Simulation summary

Q: What does ωB97X-D3(BJ) give for the transition state of the gas-phase abstraction Ni(tmeda)Cl2 + CH3 → Ni(CH3N(CH3)CH2CHN(CH3)CH3)Cl2 + CH4 (doublet path; tmeda: tetramethylethylenediamine) (remark: spin-contaminated)?
A: The C-H distance (breaking bond) is 1.31 Å, the C-H Mayer bond order (breaking bond) is 0.50, the C-H distance (forming bond) is 1.40 Å and the C-H Mayer bond order (forming bond) is 0.54.